First-principles data

Task: estimate the HSE06 ΔSCF on r2SCAN+rVV10 geometries result for a surface Ti atom (bonded to 2 F and 4 O, and to O of the adsorbate; 1.4 Å below the adsorbate-free surface's top heavy atom) beside intact adsorbed iPrOH on F-covered anatase TiO2(101) surface with 5.2 nm⁻² terminal and 5.2 nm⁻² bridging F (surface concentration Γ = 0.86 nm⁻²) (remark: its lab check passed, but had no case like this; its calibration, in a metal, may not carry over; less sure, as electrons probably drifted into a level that the hole pulls down; functionals disagree widely; less sure for a transition metal in a compound).
Answer: E_B(Ti 2p3/2) (adsorbate-free surface E_vac = 0, calibrated to one experimental line) 466.31 eV

Q: What does PBEsol ΔSCF on r2SCAN+rVV10 geometries give for a surface Ti atom (bonded to 5 N, and to Co and C of the adsorbate; 0.3 Å above the adsorbate-free surface's top heavy atom) beside the adsorbed product of the step CoCp(CO)2 → Co(C5H5)(CO)* + CO* on bare TiN(100) (coverage 0.86 per nm²) (remark: its lab check passed, but had no case like this; its calibration, in a metal, may not carry over; the product may have lower forms)?
A: The Ti 2p3/2 binding energy (referenced to the Fermi level, calibrated to one measured line) is 455.05 eV.